Calculated properties

We ran PET-MAD-S 1.6 (machine-learned potential) on TiMoCAs (space group P63mc) and found that its C44 is 132.6 GPa, its Poisson's ratio (Voigt–Reuss–Hill average) is 0.288, its polycrystalline longitudinal sound velocity is 6.430 km s⁻¹, its polycrystalline transverse sound velocity is 3.509 km s⁻¹ and its Debye temperature Θ_D from the average sound velocity is 493.3 K.
When Ag2CdGeTe4 (space group I-42m, tetragonal) is calculated with PET-OMAD-S+D3(BJ) (machine-learned potential), the C44 is 22.31 GPa, the Poisson's ratio (Voigt–Reuss–Hill average) is 0.362, the polycrystalline longitudinal sound velocity is 3.354 km s⁻¹, the polycrystalline transverse sound velocity is 1.562 km s⁻¹ and the Debye temperature Θ_D from the average sound velocity is 168.1 K.
When Mg2TiSn (space group P4/mmm) is calculated with MACE-MPA-0 (machine-learned potential), the C44 is 50.34 GPa, the Poisson's ratio (Voigt–Reuss–Hill average) is 0.242, the polycrystalline longitudinal sound velocity is 5.128 km s⁻¹, the polycrystalline transverse sound velocity is 2.993 km s⁻¹ and the Debye temperature Θ_D from the average sound velocity is 365.1 K.
When VCuAs (space group P4/nmm, tetragonal) is calculated with PET-OMat-S (machine-learned potential), the C44 is 34.13 GPa, the largest normal-mode wavenumber at the simulation cell's Brillouin-zone center is 316.4 cm-1, the Poisson's ratio (Voigt–Reuss–Hill average) is 0.333, the polycrystalline longitudinal sound velocity is 4.853 km s⁻¹, the polycrystalline transverse sound velocity is 2.429 km s⁻¹ and the Debye temperature Θ_D from the average sound velocity is 332.5 K.
When V4AuC2P (space group P-6m2) is calculated with PET-OMat-S (machine-learned potential), the C44 is 88.94 GPa, the Poisson's ratio (Voigt–Reuss–Hill average) is 0.295, the polycrystalline longitudinal sound velocity is 6.213 km s⁻¹, the polycrystalline transverse sound velocity is 3.351 km s⁻¹ and the Debye temperature Θ_D from the average sound velocity is 487.9 K.
We ran HSE06 hybrid DFT on Sc2PtAg (space group P4/mmm) and found that its C44 is 52.42 GPa, its Poisson's ratio (Voigt–Reuss–Hill average) is 0.335, its polycrystalline longitudinal sound velocity is 4.249 km s⁻¹, its polycrystalline transverse sound velocity is 2.116 km s⁻¹ and its Debye temperature Θ_D from the average sound velocity is 264.8 K.
When KLi2Sb (space group R-3m, rhombohedral) is calculated with MACE-MPA-0+D3(BJ) (machine-learned potential), the C44 is 7.91 GPa, the Poisson's ratio (Voigt–Reuss–Hill average) is 0.206, the polycrystalline longitudinal sound velocity is 3.885 km s⁻¹, the polycrystalline transverse sound velocity is 2.365 km s⁻¹ and the Debye temperature Θ_D from the average sound velocity is 261.9 K.
We ran DFT (PBEsol) on MgZn3Se4 (space group P-43m) and found that its C44 is 32.87 GPa, its Poisson's ratio (Voigt–Reuss–Hill average) is 0.326, its polycrystalline longitudinal sound velocity is 4.397 km s⁻¹, its polycrystalline transverse sound velocity is 2.235 km s⁻¹ and its Debye temperature Θ_D from the average sound velocity is 261.0 K.
We ran PET-OMat-S (machine-learned potential) on Sr2Ca2As2S (space group I4/mmm) and found that its C44 is 1.83 GPa and its Poisson's ratio (Voigt–Reuss–Hill average) is 0.353.
We ran PET-OMAD-S (machine-learned potential) on Hf2W3 (space group R-3m) and found that its C44 is 49.63 GPa, its Poisson's ratio (Voigt–Reuss–Hill average) is 0.374, its polycrystalline longitudinal sound velocity is 3.869 km s⁻¹, its polycrystalline transverse sound velocity is 1.733 km s⁻¹ and its Debye temperature Θ_D from the average sound velocity is 225.0 K.
We ran PET-OMat-S (machine-learned potential) on HgInGaTe4 (space group I-4) and found that its C44 is 17.73 GPa, its Poisson's ratio (Voigt–Reuss–Hill average) is 0.251, its polycrystalline longitudinal sound velocity is 2.596 km s⁻¹, its polycrystalline transverse sound velocity is 1.496 km s⁻¹ and its Debye temperature Θ_D from the average sound velocity is 150.7 K.
We ran HSE06 hybrid DFT on NbCoSi (space group F-43m) and found that its C44 is 122.1 GPa, its Poisson's ratio (Voigt–Reuss–Hill average) is 0.261, its polycrystalline longitudinal sound velocity is 7.426 km s⁻¹, its polycrystalline transverse sound velocity is 4.226 km s⁻¹ and its Debye temperature Θ_D from the average sound velocity is 575.1 K.
We ran PET-OMat-S (machine-learned potential) on CaMgIn (space group I4/mmm, tetragonal) and found that its C44 is 19.76 GPa, its Poisson's ratio (Voigt–Reuss–Hill average) is 0.271, its polycrystalline longitudinal sound velocity is 3.956 km s⁻¹, its polycrystalline transverse sound velocity is 2.219 km s⁻¹ and its Debye temperature Θ_D from the average sound velocity is 240.6 K.
When MnHg3Se4 (space group P-42m, tetragonal) is calculated with DFT (PBEsol), the C44 is 20.51 GPa, the largest local magnetic moment (spin contribution) is 4.083 Bohr magnetons, the Poisson's ratio (Voigt–Reuss–Hill average) is 0.385, the polycrystalline longitudinal sound velocity is 3.076 km s⁻¹, the polycrystalline transverse sound velocity is 1.331 km s⁻¹ and the Debye temperature Θ_D from the average sound velocity is 148.6 K.
When Mo2NbSi2 (space group P4/mbm, tetragonal) is calculated with SevenNet-l3i5 (machine-learned potential), the C44 is 98.58 GPa, the Poisson's ratio (Voigt–Reuss–Hill average) is 0.350, the polycrystalline longitudinal sound velocity is 6.426 km s⁻¹, the polycrystalline transverse sound velocity is 3.088 km s⁻¹ and the Debye temperature Θ_D from the average sound velocity is 417.6 K.
We ran PET-MAD-S 1.6+D3(BJ) (machine-learned potential) on AsSCl (space group P63mc, hexagonal) and found that its C44 is 11.11 GPa and its Poisson's ratio (Voigt–Reuss–Hill average) is 0.253.
When ScAu2Sn (space group I4/mmm, tetragonal) is calculated with PET-OMAD-S (machine-learned potential) (remark: doubtful), the C44 is 39.76 GPa, the Poisson's ratio (Voigt–Reuss–Hill average) is 0.440, the polycrystalline longitudinal sound velocity is 3.186 km s⁻¹, the polycrystalline transverse sound velocity is 1.046 km s⁻¹ and the Debye temperature Θ_D from the average sound velocity is 132.5 K.
We ran SevenNet-l3i5 (machine-learned potential) on W2NbIr (space group P42/mmc) and found that its C44 is 45.91 GPa, its Poisson's ratio (Voigt–Reuss–Hill average) is 0.375, its polycrystalline longitudinal sound velocity is 4.808 km s⁻¹, its polycrystalline transverse sound velocity is 2.150 km s⁻¹ and its Debye temperature Θ_D from the average sound velocity is 284.8 K.
We ran PET-OMAD-S (machine-learned potential) on TaIrRhAl (space group I-4m2, tetragonal) and found that its C44 is 105.2 GPa, its Poisson's ratio (Voigt–Reuss–Hill average) is 0.329, its polycrystalline longitudinal sound velocity is 5.095 km s⁻¹, its polycrystalline transverse sound velocity is 2.572 km s⁻¹ and its Debye temperature Θ_D from the average sound velocity is 350.7 K.
We ran DFT (PBEsol) on AgInSnTe4 (space group I-4, tetragonal) and found that its C44 is 20.00 GPa, its Poisson's ratio (Voigt–Reuss–Hill average) is 0.276, its polycrystalline longitudinal sound velocity is 2.813 km s⁻¹, its polycrystalline transverse sound velocity is 1.565 km s⁻¹, its Debye temperature Θ_D from the average sound velocity is 161.6 K and its m_h* (harmonic average over directions) is 0.109 mₑ.
When ordered In0.25Ga0.5Al0.25Sb (space group I-42m, tetragonal) is calculated with SevenNet-0 (machine-learned potential), the C44 is 16.55 GPa, the Poisson's ratio (Voigt–Reuss–Hill average) is 0.341, the Vickers hardness predicted by an empirical model is 2.182 GPa, the polycrystalline longitudinal sound velocity is 3.452 km s⁻¹, the polycrystalline transverse sound velocity is 1.695 km s⁻¹ and the Debye temperature Θ_D from the average sound velocity is 179.0 K.
We ran Stillinger-Weber (force field) on Zn3SeTe2 (space group P3m1) and found that its C44 is 25.23 GPa, its Poisson's ratio (Voigt–Reuss–Hill average) is 0.321, its polycrystalline longitudinal sound velocity is 4.396 km s⁻¹, its polycrystalline transverse sound velocity is 2.258 km s⁻¹ and its Debye temperature Θ_D from the average sound velocity is 252.6 K.
We ran DFT (PBEsol) on LiCdSb (space group P63mc, hexagonal) and found that its C44 is 15.29 GPa, its Poisson's ratio (Voigt–Reuss–Hill average) is 0.327, its polycrystalline longitudinal sound velocity is 3.353 km s⁻¹, its polycrystalline transverse sound velocity is 1.700 km s⁻¹ and its Debye temperature Θ_D from the average sound velocity is 198.0 K.
When Ir2ZnGe (space group P4/mmm, tetragonal) is calculated with SevenNet-0 (machine-learned potential), the C44 is 38.99 GPa, the Poisson's ratio (Voigt–Reuss–Hill average) is 0.442, the polycrystalline longitudinal sound velocity is 3.754 km s⁻¹, the polycrystalline transverse sound velocity is 1.206 km s⁻¹ and the Debye temperature Θ_D from the average sound velocity is 167.4 K.
When BaGa2Sn3 (space group P6/mmm, hexagonal) is calculated with SevenNet-0 (machine-learned potential), the C44 is 5.64 GPa, the Poisson's ratio (Voigt–Reuss–Hill average) is 0.415, the polycrystalline longitudinal sound velocity is 2.778 km s⁻¹, the polycrystalline transverse sound velocity is 1.057 km s⁻¹ and the Debye temperature Θ_D from the average sound velocity is 116.2 K.
We ran MACE-MPA-0 (machine-learned potential) on Rh3CuIn4 (space group P4/mmm, tetragonal) and found that its C44 is 56.32 GPa, its Poisson's ratio (Voigt–Reuss–Hill average) is 0.383, its polycrystalline longitudinal sound velocity is 4.008 km s⁻¹, its polycrystalline transverse sound velocity is 1.745 km s⁻¹ and its Debye temperature Θ_D from the average sound velocity is 228.2 K.
When ScZrRhCu (space group F-43m) is calculated with DFT (PBEsol), the C44 is 49.94 GPa, the Poisson's ratio (Voigt–Reuss–Hill average) is 0.366, the polycrystalline longitudinal sound velocity is 5.092 km s⁻¹, the polycrystalline transverse sound velocity is 2.338 km s⁻¹ and the Debye temperature Θ_D from the average sound velocity is 306.5 K.
We ran MACE-MPA-0 (machine-learned potential) on Hf3V3C2N4 (space group P3m1, trigonal) and found that its C44 is 136.6 GPa, its Poisson's ratio (Voigt–Reuss–Hill average) is 0.277, its polycrystalline longitudinal sound velocity is 6.454 km s⁻¹, its polycrystalline transverse sound velocity is 3.584 km s⁻¹ and its Debye temperature Θ_D from the average sound velocity is 544.0 K.
We ran PBE0 on ordered Li0.5Na0.5GaS2 (space group I-4, tetragonal) and found that its C44 is 29.24 GPa, its largest normal-mode wavenumber at the simulation cell's Brillouin-zone center is 367.0 cm-1, its Poisson's ratio (Voigt–Reuss–Hill average) is 0.321, its polycrystalline longitudinal sound velocity is 4.885 km s⁻¹, its polycrystalline transverse sound velocity is 2.508 km s⁻¹ and its Debye temperature Θ_D from the average sound velocity is 299.6 K.
We ran SevenNet-0 (machine-learned potential) on ZnLaLuSiO6 (space group R3, rhombohedral) and found that its C44 is 54.59 GPa, its Poisson's ratio (Voigt–Reuss–Hill average) is 0.321, its polycrystalline longitudinal sound velocity is 5.768 km s⁻¹, its polycrystalline transverse sound velocity is 2.960 km s⁻¹ and its Debye temperature Θ_D from the average sound velocity is 440.3 K.
When Ba3O2Se (space group P-3m1) is calculated with MACE-MPA-0 (machine-learned potential), the C44 is 29.24 GPa, the Poisson's ratio (Voigt–Reuss–Hill average) is 0.293, the polycrystalline longitudinal sound velocity is 3.828 km s⁻¹, the polycrystalline transverse sound velocity is 2.071 km s⁻¹ and the Debye temperature Θ_D from the average sound velocity is 231.3 K.
When ScLa2Ga3 (space group P4/mmm, tetragonal) is calculated with PET-OMat-S (machine-learned potential), the C44 is 41.99 GPa, the Poisson's ratio (Voigt–Reuss–Hill average) is 0.316, the polycrystalline longitudinal sound velocity is 3.842 km s⁻¹, the polycrystalline transverse sound velocity is 1.992 km s⁻¹ and the Debye temperature Θ_D from the average sound velocity is 229.9 K.